In2O [P-3m1] by r2SCAN → density 6.61 g/cm³, energy above competing phases 285 meV/atom, cohesive energy 3.29 eV/atom, states at Fermi level 0.20 per eV per atom; vs experiment: In2O (phase not stated): density 6.99 g/cm³
MoSbS4 [P21/c] by r2SCAN+rVV10 → density 4.25 g/cm³, energy above competing phases 46 meV/atom, cohesive energy 4.10 eV/atom
LiMgGaAlPbBi [P3] by r2SCAN → density 6.14 g/cm³, energy above competing phases 77 meV/atom, cohesive energy 2.66 eV/atom, states at Fermi level 0.20 per eV per atom
FeScTiO5 [P21/c] by r2SCAN+U → density 4.33 g/cm³
Al2GeSb2 [Pmn21] by r2SCAN+rVV10 → density 4.41 g/cm³, energy above competing phases 27 meV/atom, cohesive energy 3.59 eV/atom, states at Fermi level 0.01 per eV per atom
Ga2O2(SeO3) [P1] by r2SCAN+rVV10 → density 4.99 g/cm³, energy above competing phases 21 meV/atom, cohesive energy 4.49 eV/atom
CuTaF8 [Immm] by r2SCAN+rVV10 → density 5.15 g/cm³, energy above competing phases 212 meV/atom, cohesive energy 4.52 eV/atom
HfMnZn2 [P63/mmc] by r2SCAN → density 9.54 g/cm³, energy above competing phases -3 meV/atom, cohesive energy 3.36 eV/atom, states at Fermi level 0.48 per eV per atom